DFT results

Ge11C in C2, gallium dopant on a germanium site (site 6 of 6), sublattice concentration 1/22 / optB86b-vdW (remark: doubtful: it includes the strain energy of another functional's geometry) / substitution energy E_sub -0.08 eV
TaSi2 in P3112, ruthenium dopant on a tantalum site, sublattice concentration 1/9 / SCAN+rVV10 (remark: doubtful: it includes the strain energy of another functional's geometry) / substitution energy E_sub 0.42 eV
WTi2C2Si in P3m1, manganese dopant on a titanium site (site 3 of 4), sublattice concentration 1/16 / r2SCAN (remark: doubtful: the cells may differ in a second way, such as a distortion that only some of them made, so their differences needn't come from the stated change) / substitution energy E_sub 1.81 eV
Ti3SiN2 in P63/mmc, aluminum dopant on a silicon site, sublattice concentration 1/8 / LDA (remark: doubtful: it includes the strain energy of another functional's geometry) / substitution energy E_sub 0.13 eV